DFT results

We ran ωB97X-D3(BJ) on the gas-phase reaction MoH2Cp2 + SiH(NH2)3 → MoH3Cp + Si(NH2)3(cyclo[CHCHCHCHCH]) (second reactant: a molecular model of a hydride on nitride; surface modeled: silicon nitride) and found that its entropy of reaction at 298 K and 1 bar is 68.2 J/(mol K) and its change in zero-point energy on reaction is -19.4 kJ mol⁻¹.
When fluorine grain boundary diffusion in fcc rhodium at the Σ9 (221)[1-10] symmetric tilt GB is calculated with DFT (PBEsol) (remark: the same calculation in r2SCAN missed its lab check), the ΔE_sub of F relative to the most stable F state there is 0.00 eV, the relative energy of the substitutional F–vacancy pair on Rh sites, referenced to the most stable F state there is 1.07 eV and the energy of the F interstitial relative to the lowest-energy F configuration there is 0.39 eV.
When the S_Ru defect 4.2 Å beneath the Al/Ru-terminated (110) surface of RuAl is calculated with RPBE on rescaled rev-vdW-DF2 geometries (remark: the same calculation in rev-vdW-DF2 missed its lab check on pure metals), the formation energy of substitutional S on the Ru site relative to H2S(g) − H2(g) and Ru(s) is 1.86 eV.
We ran HSE06-D3//r2SCAN+rVV10 on ZrCl4 on the (101) surface of α-cristobalite SiO2 carrying 4.9 NH2 groups per nm² (molecular adsorption, coverage 0.61 nm⁻²) (remark: not checked against measurements; the surface is metastable, as it has a lower form) and found that its adsorption energy E_ads (negative = exothermic) is -1.79 eV.
We ran PBEsol on HSE06 geometries on the complex formed by a N-on-O antisite defect and B incorporated on the Si sublattice in disilicon dinitride oxide (Cmc21, orthorhombic) (charge -1, spin 1/2, about C1 symmetry, nucleus: N with 1 B at 1.51 Å and 1 Si at 1.69 Å, part of the defect and with the most spin) and found that its isotropic hyperfine parameter A_iso of ¹⁴N is 20.3 MHz, its dipolar hyperfine coupling T of ¹⁴N (A∥ = A_iso + 2T) is 34.1 MHz, its ¹⁴N quadrupole coupling constant e²qQ/h is 4.59 MHz and its net spin within the atom's Voronoi cell is 0.739 electrons.
We ran r2SCAN on PBEsol geometries on amorphous Ru36Ta24N40 (melt-quenched) (remark: its elements have begun to separate, so it may depend on the cell's size; a learned potential made the glass) and found that its Fermi-level density of states is 0.45 states/(eV atom).
When Bi incorporated on the Hf sublattice in monoclinic hafnium oxide (P21/c, monoclinic) (charge 0, spin 1/2, about C1 symmetry, nucleus: O with 3 Hf at 2.15 to 2.22 Å, 1 Bi at 2.26 Å and 1 O at 2.47 Å, 2.26 Å from the atom with the most spin) is calculated with HSE06 hybrid DFT (remark: this charge is never the stable one), the smallest-magnitude principal value of the ¹⁷O hyperfine tensor is -36.4 MHz, the principal component of A(¹⁷O) with the second-largest magnitude is -36.5 MHz, the largest-magnitude principal value of the ¹⁷O hyperfine tensor is -104 MHz and the core contribution to the ¹⁷O Fermi contact term is 18.6 MHz.
When an O atom (bonded to 1 In and 2 Ga; 2.67 Å from the defect) at an O vacancy holding two H (charge 0; as two H on metals; the missing O was bonded to 1 In and 2 Zn; nearest metals Zn at 2.0 Å, In at 2.0 Å, Zn at 2.3 Å, In at 3.2 Å and Ga at 3.5 Å) in amorphous In-Ga-Zn oxide (In:Ga:Zn = 3:1:2) is calculated with HSE06 on r2SCAN geometries (remark: such values missed their lab check; a learned potential made the glass), the ¹⁷O C_Q is 5.36 MHz.